amorphous form of InGaZnO4, Ga atom (bonded to 4 O; to 5 O without the defect; 2.30 Å from the defect) at an O vacancy (charge +2; the missing O was bonded to 1 In, 1 Ga and 1 Zn; nearest metals Ga at 2.3 Å, In at 2.5 Å, Zn at 2.7 Å, Ga at 2.7 Å and Ga at 3.2 Å) by DFT-r2SCAN (remark: such values missed their lab check; a learned potential made the glass) => C_Q(⁷¹Ga) 15.6 MHz, electric-field-gradient (EFG) asymmetry η 0.64